Simulation summary

compound, functional, remark, energy difference between substitutional Si and the most stable state of Si there [eV], "relative energy of the substitutional Si–vacancy pair on Ru sites, referenced to the most stable Si state there [eV]"
migration of Si atoms through the bulk ruthenium lattice, RPBE, the same calculation in r2SCAN missed its lab check, 0.00, 2.38